Calculations on the aqueous [YF3(OH)(H2O)2]⁻ ion (distorted octahedron, spin multiplicity 1) with ωB97M-V/SMD//B3LYP-D4 with no outer waters yield a WBI_min(Y–F) of 0.51, a highest yttrium–fluorine Wiberg bond order of 0.56, an Y–hydroxido Wiberg BO of 0.61 and a WBI for the Y–O_water bond of 0.25.

With ωB97M-V/SMD//B3LYP-D4 with no outer waters, we obtain for [YF5(H2O)]²⁻(aq) (singlet state, octahedral geometry) a WBI_min(Y–F) of 0.49, a highest yttrium–fluorine Wiberg bond order of 0.55 and a WBI for the Y–O_water bond of 0.24.